MgZnO₂ in I4̄2d, no. 122, -0.5% biaxial strain in the (100) plane by rigid-ion Morse (force field) → energy relative to the unstrained cell 0.132 meV/atom, mean in-plane stress, positive in tension -0.364 GPa
hcp Ir by TPSS → density of states within about 0.2 eV of the Fermi level 1.213 states/eV per atom, mean Fermi velocity 5.326 10⁵ m/s
InAlN₂ in P3m1, no. 156 by PBEsol → lattice constant a 3.304 Å, lattice constant c 5.442 Å, density 5.481 g/cm³, mean distance to the nearest neighbour 1.953 Å, shortest distance from Al to its first shell of neighbours 1.867 Å, longest distance from Al to its first shell of neighbours 1.984 Å
Sr₃MnSi₂O₈ in C2/c, no. 15 by r²SCAN → net magnetic moment 0.4 μB per atom